First-principles data

Task: estimate the r2SCAN meta-GGA result for WV3 [P4/mmm].
Answer: cell volume per atom 14 Å³ per atom